{"compound": "BaCaBiBr", "space_group": "No. 166", "system": "neutral point defect V_{Ca}, 32-atom cell, from the pure elements", "method": "DFT-PBEsol", "defect formation energy [eV]": 3.7}
{"compound": "Y3Tl", "space_group": "No. 166", "system": "point defect In_{Tl}, under +0.75% of biaxial strain in the (111) plane, 1 in 9", "method": "DFT (LDA)", "remark": "doubtful: it includes the strain energy of another functional's geometry", "energy of substitution [eV]": -0.2}
{"compound": "CaZrV2O8(100) slab", "space_group": "No. 119", "system": "7.0 Å film", "method": "DFT-r2SCAN", "E_vac − E_CBM [eV]": 4.6}
{"compound": "InGa2AlSb4", "space_group": "No. 121", "system": "point defect B_{Al}, 1 in 5", "method": "DFT-PBEsol", "energy of substitution [eV]": 1.5}